Simulation summary

When Cd$_{4}$MgO$_{5}$ (space group R3m, #160) (pressure: 8 GPa) is calculated with DFT (PBEsol), the atomic volume is 14.4 Å³/atom. When Ti$_{8}$Co$_{3}$Ag (space group P4/mmm, #123) is calculated with r2SCAN meta-GGA, the atomic volume is 15.1 Å³/atom.